## Mg3Cd3S4Te2 (P3m1)
DFT (PBEsol) results
directionally averaged hole effective mass (harmonic mean): 0.429 mₑ
shear modulus (VRH average): 15.17 GPa
VRH Young's modulus: 41.32 GPa
elastic stiffness coefficient c11: 72.44 GPa
elastic stiffness coefficient c12: 41.39 GPa

## LiLu2AuO2Te2 (P-4m2)
DFT (r2SCAN) results
remark: doubtful
directionally averaged hole effective mass (harmonic mean): 0.443 mₑ

## HfTi2Fe2OsAl6 (Cm)
HISS results
remark: doubtful
directionally averaged hole effective mass (harmonic mean): 0.530 mₑ

## ScPO4 (Cmmm)
AK13 results
directionally averaged hole effective mass (harmonic mean): 2.368 mₑ

## Zn2Hg2Se2STe (Pm)
DFT (r2SCAN) results
remark: doubtful: the gap is so narrow that the bands may be inverted
directionally averaged hole effective mass (harmonic mean): 0.095 mₑ

## Sr4CaS5 (I4/mmm)
mBEEF results
directionally averaged hole effective mass (harmonic mean): 0.636 mₑ

## Li6PN (No. 164), 2 + 2 superlattice
PBEsol+D3(BJ) results
directionally averaged hole effective mass (harmonic mean): 0.604 mₑ

## Li2RaSnSe4 (I-42m)
mBEEF results
directionally averaged hole effective mass (harmonic mean): 1.030 mₑ

## Ba4TlIn3Sb4 (Cm)
DFT (r2SCAN) results
directionally averaged hole effective mass (harmonic mean): 0.339 mₑ
shear modulus (VRH average): 18.95 GPa
VRH Young's modulus: 47.33 GPa
highest zone-center phonon frequency of the computed cell: 134.5 cm^-1
mixing energy relative to BaTlSb and BaInSb in the P63mc structure: 2.014 meV atom⁻¹
ν_VRH: 0.249

## CsZnInCl6 (cesium zinc indium chloride) (No. 149)
DFT (PBEsol) results
remark: doubtful
directionally averaged hole effective mass (harmonic mean): 2.976 mₑ

## CsCuTe (cesium copper telluride) (No. 194)
DFT (PBEsol) results
directionally averaged hole effective mass (harmonic mean): 0.174 mₑ
shear modulus (VRH average): 18.20 GPa
VRH Young's modulus: 45.98 GPa
elastic stiffness coefficient c11: 72.44 GPa
elastic stiffness coefficient c12: 31.58 GPa

## In6AlP7 (indium aluminum phosphide) (No. 119)
DFT (r2SCAN) results
directionally averaged hole effective mass (harmonic mean): 0.211 mₑ